monoclinic intermetallic LaY₂Au₃ (P2₁/m, #11)
functional: DFT-r2SCAN
calculated band gap: 0.0 eV

Rh(001) on ZrO2(101) (tetragonal zirconia structure)
functional: r²SCAN+rVV10
interlayer distance at the interface: 1.62 Å

C2/m ZnV2O6(10-1) on Fm-3m Na2Te(111)
functional: r²SCAN+rVV10 with HSE06 band edges
valence band offset ΔE_v (positive if lower in the substrate): -3.03 eV
conduction band offset ΔE_c (positive if lower in the substrate): -2.17 eV

monoclinic Y₂Si₂O₇(110) deposited on monoclinic TaON(111̄)
functional: r²SCAN+rVV10
ideal work of separation: 1.34 J/m²
shortest interatomic distance across the interface: 2.12 Å
interface dipole potential step ΔV: -1.28 eV

α-Ta(100) contact to orthorhombic YF₃(010), fit 2
functional: r²SCAN+rVV10 with HSE06 band edges
remark: this method failed a lab check: a barrier's change between two metals on one substrate
barrier height Φ_Bn: 2.68 eV
barrier height Φ_Bp: 7.63 eV

2D heterostructure Mg(OH)₂/BiTeI
functional: HSE06 with r²SCAN's spin-orbit shift
calculated bandgap of the bottom layer: 1.17 eV
calculated bandgap of the top layer: 4.69 eV

LaGa0.75Sc0.25O3/K0.5Ag0.5Nb0.75Sb0.25O3 on LaGaO3(001)
functional: a dielectric-dependent hybrid + spin-orbit coupling
remark: this method failed a lab check: barrier for electrons
conduction band offset ΔE_c (positive if lower in the first layer): -3.43 eV

tetragonal GeO₂(110) deposited on orthorhombic Ba₃P₄(110)
functional: r²SCAN+rVV10
ideal work of separation: 1.10 J/m²
shortest interatomic distance across the interface: 2.59 Å

P63/mmc Ti(0001) on Cmc21 Al4CO4(110), fit 2
functional: r²SCAN+rVV10 with HSE06 band edges
remark: this method failed a lab check: a barrier's change between two metals on one substrate
barrier height Φ_Bn: 2.09 eV
barrier height Φ_Bp: 3.12 eV

tetragonal Pb₂ZrTiO₆(110) [perovskite (100)]/cubic ZrOS(100) junction
functional: r²SCAN+rVV10 with HSE06 band edges
valence band offset ΔE_v (positive if lower in the substrate): -0.965 eV

Au on InAlP2(001)
functional: r²SCAN with HSE06 band edges
remark: this method failed a lab check: a barrier's change between two contacts on one III–V crystal; this method failed a lab check: a barrier's change between two nitrides or other such compounds on Si or Ge
barrier height Φ_Bn: 1.25 eV
barrier height Φ_Bp: 0.984 eV

bct In(110) deposited on cubic Co₂MnSi(111), fit 4
functional: r²SCAN+rVV10
ideal work of separation: 3.02 J/m²
shortest interatomic distance across the interface: 2.49 Å
Φ(film) − Φ(substrate): 0.243 eV

2D heterostructure antimonene/PbI₂
functional: HSE06 with r²SCAN's spin-orbit shift
calculated bandgap of the bottom layer: 2.54 eV
calculated bandgap of the top layer: 1.47 eV

CdI2-type PdTe₂(0001) deposited on trigonal CaSb₂O₆(101̄1)
functional: r²SCAN+rVV10
remark: this method failed a lab check: work of separation
ideal work of separation: 0.473 J/m²

2D heterostructure ZrSeS/ZrSe₂
functional: HSE06 with r²SCAN's spin-orbit shift
calculated bandgap of the bottom layer: 1.08 eV
calculated bandgap of the top layer: 1.38 eV

tetragonal KAlF₄(102) deposited on orthorhombic BiNbO₄(100)
functional: r²SCAN+rVV10
ideal work of separation: 0.609 J/m²
shortest interatomic distance across the interface: 1.91 Å
interface dipole potential step ΔV: -0.625 eV

fcc Ni(111) contact to hexagonal BN(0001)
functional: r²SCAN+rVV10 with HSE06 band edges
remark: this method failed a lab check: a barrier's change between two metals on one substrate
barrier height Φ_Bn: 2.21 eV
barrier height Φ_Bp: 3.30 eV

2D heterostructure CaFI/MoSSe
functional: r²SCAN+rVV10
binding energy between the layers: 12.7 meV Å⁻²
van der Waals gap: 3.71 Å
potential step due to the interface dipole: -0.0833 eV

Fm-3m Al(110) on P-1 Fe3Al2Si3(001)
functional: r²SCAN+rVV10
remark: this method failed a lab check: work of separation
ideal work of separation: 3.04 J/m²

A15 Nb₃Au(100) deposited on fcc Cu(100)
functional: r²SCAN+rVV10
ideal work of separation: 3.83 J/m²
shortest interatomic distance across the interface: 2.52 Å
Φ(film) − Φ(substrate): 0.0761 eV

CsCl-type TiTc(110) deposited on cubic CaS(100)
functional: r²SCAN+rVV10
remark: this method failed a lab check: work of separation
ideal work of separation: 1.30 J/m²

InP(110) with a Pb overlayer
functional: r²SCAN with HSE06 band edges
remark: this method failed a lab check: a barrier's change between two contacts on one III–V crystal; this method failed a lab check: a barrier's change between two nitrides or other such compounds on Si or Ge
barrier height Φ_Bn: 0.541 eV
barrier height Φ_Bp: 0.795 eV

Pca21 ZrO2(100) on I-42m Cu2ZnGeS4(001)
functional: r²SCAN+rVV10
ideal work of separation: 0.977 J/m²
shortest interatomic distance across the interface: 2.00 Å
interface dipole potential step ΔV: -0.235 eV

triclinic In₄Sn₃O₁₂(001) deposited on InSe(0001) (P6₃/mmc)
functional: r²SCAN+rVV10
ideal work of separation: 0.319 J/m²
shortest interatomic distance across the interface: 2.88 Å
interface dipole potential step ΔV: 0.485 eV